DFT results

Q: What does ωB97X-D3(BJ) give for the reactant complex of the gas-phase reaction HfCpCl3 + HOSiH2OSiH2OH → Hf(OSiH2OSiH2OH)Cl3 + CpH (singlet; path: direct proton transfer from the second OH; second reactant: a molecular model of a pair of neighbouring silanols; surface modeled: silica)?
A: The MBO of the H–C bond that forms in the reaction is 0.00, the hydrogen–oxygen distance for the bond that the reaction forms is 3.25 Å and the MBO of the H–O bond that forms in the reaction is 0.00.